DFT results

r²SCAN+rVV10 predicts that HfSSe in P-3m1, trigonal has a computed widest gap near the Fermi level of 0.651 eV and a computed gap between filled and empty levels of 0.651 eV.
DFT-r2SCAN gives the (11-20) surface plane of Mg2Sb3 in P-3m1, trigonal (7.2 Å film) a work function of 4.60 eV.
DFT-PBE gives a two-dimensional (2D) nanosheet of Cl2HfN2Sn an electron affinity of 5.96 eV.
DFT-HSE06 predicts that a two-dimensional (2D) nanosheet of BiI2S2Sb in Pmn21, orthorhombic (2 layers) has a computed smallest direct gap of 2.272 eV.
DFT-PBEsol gives a neutral missing sulfur atom (v_S) (site 3 of 3) in ordered CdS0.5Se0.5 in P3m1, trigonal (36-atom cell, from the pure elements) a formation energy of 2.72 eV.
PBE0@PBE predicts that the (100) surface plane of S2SeZn3 in Imm2, orthorhombic (3.9 Å film) has an electron affinity of 2.57 eV.
SevenNet-l3i5 (machine-learned potential) gives the (10-10) surface plane of GaPtY in P-62m, hexagonal (12.6 Å film) a surface energy of 1.12 J/m².
DFT-PBE gives a two-dimensional (2D) nanosheet of ordered TaSe1.25S0.75 a density of states within about 0.4 eV of the Fermi level of 0.585 states/eV per atom.
revPBE gives the (110) surface plane of AsNiSi in F-43m, cubic (7.9 Å film) (remark: doubtful: it includes the strain energy of another functional's geometry) a surface energy of 0.55 J/m².
DFT (LDA) predicts that a two-dimensional (2D) nanosheet of Mo2O8Zr in P-3m1, trigonal (2 layers) has a computed band gap of 3.17 eV.
DFT (LDA) gives the (11-20) surface plane of CdNiO2 in P3m1, trigonal (4.9 Å film) a density of states within about 0.2 eV of the Fermi level of 0.461 states/eV per atom, a spin polarisation near the Fermi level of -91.75 % and a largest spin moment on one atom of 1.459 μB.
LAK gives HfGeSi2O8 in Pmmm a hole mass (harmonic mean over directions) of 1.786 m_e.